r2SCAN+U predicts that monoclinic Mn$_3$Ni$_{10}$O$_{16}$ (space group C2/m) has a compression modulus of 167 GPa.

r²SCAN predicts that B11 CuTi has a compression modulus of 145 GPa.

PBEsol predicts that monoclinic MgLaBaSbO$_6$ (space group Pc) has a compression modulus of 130 GPa.

r2SCAN+rVV10 predicts that BiHgO2Cl (space group P21/m) has a compression modulus of 49 GPa.